DFT (PBEsol) gives the band of the Si-O stretch of O bonded to Mg and Si (one mode per cell) at the reacting site after the step O-SiMe3* + MgCp2 → O-Mg(C5H5)* + Si(C5H5)Me3 (earlier: SiMe3(NMe2) binds at O-H and loses NMe2 as HNMe2) on α-cristobalite SiO2(101) surface with 4.9 single silanol groups per nm² (lateral cell size 1.6 nm²) (remark: not checked against measurements; the product may have lower forms; rough, from few k-points) an infrared intensity (per cell, summed over both in-plane directions) of 110 km/mol.